Computed values

crystal  symmetry  theory  bulk modulus B<sub>0</sub> [GPa]
Zr<sub>5</sub>Mn<sub>4</sub>Al  Pmmm  DFT (r2SCAN)  90